{"compound": "Co8Ga", "space_group": "I4/mmm", "system": "dilute Pt solute", "method": "r2SCAN meta-GGA", "ΔH_sol(Pt) [eV]": -0.27, "solution energy of Pt referenced to its chemical potential at saturation [eV]": 0.87, "volume change per Pt solute atom [Å³]": 2.8}
{"compound": "epsilon-ditungsten carbide", "system": "isolated Pt impurity", "method": "r2SCAN meta-GGA", "ΔH_sol(Pt) [eV]": 1.30, "solution energy of Pt referenced to its chemical potential at saturation [eV]": 1.82, "volume change per Pt solute atom [Å³]": 1.9}
{"compound": "MoRu3", "space_group": "P63/mmc", "system": "dilute Pt solute", "method": "r2SCAN meta-GGA", "ΔH_sol(Pt) [eV]": -0.90, "solution energy of Pt referenced to its chemical potential at saturation [eV]": -0.03, "volume change per Pt solute atom [Å³]": 1.2}